Calculated properties

PBE run on triclinic Ti9O [No. 2] finished: net magnetization = 0.00 Bohr magnetons per atom
r2SCAN run on ScAlN2 [R-3m] finished: mass density = 3.67 g cm⁻³, energy of cohesion = 5.68 eV atom⁻¹, DOS at EF = 0.26 per eV per atom
r2SCAN run on trigonal AgY2PSe2 [No. 164] finished: average volume per atom = 23.8 Å³ per atom
r2SCAN run on trigonal GdMg2P2 [No. 164] finished: bulk modulus B = 77 GPa